DFT results

Formula  Case  Functional  Remark  Result
near-interface O vacancy in Al₂O₃/GaN(0001)  Al₂O₃/GaN interface #2 (N-polar, (000-1)), 1.1 Å on the amorphous Al₂O₃ side, bonded to 3 Al  r2SCAN meta-GGA  one site in one model; the glass itself may hold the carrier; a nearby site is lower; a lower state of another sort isn't counted; a lower structure may be missing; the same calculation in HSE06 missed its lab check  transition level above valence band of GaN (+2/+1) 0.66 eV
H interstitial near Si₃N₄ on both polar faces of GaN  0.2 Å into the amorphous Si3N4 from interface 2, the N face, (000-1), of GaN against Si3N4, bonded to 1 N at charge +1, bonded to 1 N at charge -1  HSE06 hybrid DFT  one site in one model; the H stays a proton, with its electrons on the stack's own atoms; its depth differs with its charge; this method missed its lab check  transition level above valence band of GaN (+1/-1) 2.85 eV; transition level below conduction band of GaN (+1/-1) 0.36 eV; transition level above valence band of amorphous Si3N4 (+1/-1) 2.56 eV; transition level below conduction band of amorphous Si3N4 (+1/-1) 1.89 eV
N vacancy near the SiO₂/polar-GaN interfaces  at a depth of 1.3 Å in GaN, measured from interface 1 between its Ga face (0001) and SiO₂  TASK  one site in one model; one charge is only metastable; the same calculation in HSE06 missed its lab check  transition level above valence band of GaN (-2/-3) 3.75 eV
an N vacancy with added H near the interface of pseudomorphic Al0.25Ga0.75N on GaN(0001)  1.6 Å into the GaN from interface 1, the Ga face, (0001), of GaN against Al0.25Ga0.75N  r2SCAN meta-GGA  one site in one model; a metastable level in HSE06; the passivant doesn't stay bonded at the defect; its depth differs with its charge; the same calculation in HSE06 missed its lab check  transition level above valence band of GaN (+2/+1) 1.88 eV